Calculated properties

Calculations on Zr<sub>3</sub>Ti<sub>4</sub>Al<sub>2</sub> (#194) with r2SCAN yield a net magnetization of 0.16 μB/atom. With r2SCAN+rVV10, we obtain for BaH2 (Pnma) a net magnetization of 0.00 μB/atom. With HSE06, we obtain for SrOs<sub>2</sub>O<sub>6</sub> (#162) a net magnetization of 0.00 μB/atom. Calculations on LiYPt<sub>2</sub> (#225) with r2SCAN yield a net magnetization of 0.00 μB/atom. Calculations on Rb<sub>4</sub>GeSe<sub>4</sub> (#137) with PBE yield a net magnetization of 0.00 μB/atom. With r2SCAN, we obtain for Rb4(O2)3 (Fdd2) a net magnetization of 0.00 μB/atom. With r2SCAN+U, we obtain for NiV<sub>2</sub>O<sub>6</sub> (#12) (remark: the magnetic order is undecided) a net magnetization of 0.00 μB/atom. Calculations on Na<sub>3</sub>MgF<sub>5</sub> (#193) with r2SCAN yield a net magnetization of 0.00 μB/atom. Calculations on Pt2MnAl (I4/mmm) with r2SCAN yield a net magnetization of 1.09 μB/atom. Calculations on Ca<sub>3</sub>Co<sub>5</sub>O<sub>10</sub> (#2) with r2SCAN+U yield a net magnetization of 0.17 μB/atom. Calculations on RbAg<sub>2</sub>Cl<sub>3</sub> (#36) with HSE06 yield a net magnetization of 0.00 μB/atom. With r2SCAN+rVV10, we obtain for TcO<sub>3</sub>Cl (#160) a net magnetization of 0.00 μB/atom. With r2SCAN, we obtain for Ta<sub>3</sub>B<sub>4</sub> (#71) a net magnetization of 0.00 μB/atom. With r2SCAN+rVV10, we obtain for RbF (#160) a net magnetization of 0.00 μB/atom. With PBEsol, we obtain for SrLaVO<sub>4</sub> (#107) a net magnetization of 0.00 μB/atom. With r2SCAN, we obtain for Np2Co3Si (P63/mmc) a net magnetization of 0.00 μB/atom.